First-principles data

| compound | symmetry | method | mean nearest-neighbor distance dNN(F) [angstrom] |
|---|---|---|---|
| monoclinic ScK3F6 | C2/m | hybrid DFT (HSE06) | 2.022 |